With r²SCAN+rVV10, we obtain for Mo on an outer site of N in free-standing monolayer MoSi2N4 (remark: such values missed their lab check) a transition level above valence band (0/-1) of 1.93 eV, a transition level below conduction band (0/-1) of -0.02 eV and a transition level relative to the vacuum level (0/-1) of -3.54 eV.
With rev-vdW-DF2, we obtain for Si_Se in free-standing monolayer 2H-MoSe₂ (remark: such values missed their lab check) a transition level above valence band (0/-1) of 0.96 eV, a transition level below conduction band (0/-1) of 0.53 eV and a transition level relative to the vacuum level (0/-1) of -4.57 eV.